First-principles data

## AlI3 adsorbed on Al/Rh-terminated RhAl(110) precovered with 3.0 CH2CHCH2 per nm², 1.01 nm² cell
rev-vdW-DF2 results
shortest interfacial Al–Rh bond, adsorbate Al to surface Rh: 2.45 Å
shortest interfacial I–Rh bond, adsorbate I to surface Rh: 2.79 Å
maximum Al–I bond distance in the adsorbate: 2.70 Å